* BiAl2Se5 (P-1, #2): r²SCAN+rVV10 atomic volume 28.5 A^3/atom